First-principles data

We ran PBE on Ru4AgPt (space group P4/mmm) and found that its mass per unit volume is 10.65 g/cc, its mean nearest-neighbour distance is 2.556 Å, its lattice parameter a is 4.329 Å, its unit cell dimension c is 5.884 Å and its average distance from the Ru site to its 10 nearest neighbors is 2.861 Å.
We ran PBEsol on Sr3GeTe (space group P3m1) and found that its mass per unit volume is 4.363 g/cc, its mean nearest-neighbour distance is 3.233 Å, its lattice parameter a is 5.061 Å, its unit cell dimension c is 7.945 Å and its average distance from the Te site to its 7 nearest neighbors is 3.495 Å.